r2SCAN molecular dynamics run on clean Ge(100)-p(2×2) buckled-dimer surface after addition of 3.1 Br atoms per nm², recoil ejection of Br from the surface, outermost Br atom with 1 Br-Ge bond to the surface, 3.893 eV recoil along the outward surface normal, 1.28 nm² cell, 0 K, single trajectory finished: magnetic moment within the Br's atomic spheres (at 17.31 fs) = 0.00 μB, magnetic moment within the Br's atomic spheres (at 38.36 fs) = 0.00 μB, magnetic moment within the Br's atomic spheres (at 64.44 fs) = 0.00 μB, magnetic moment within the Br's atomic spheres (at 97.89 fs) = 0.36 μB, magnetic moment within the Br's atomic spheres (at 133.89 fs) = 0.47 μB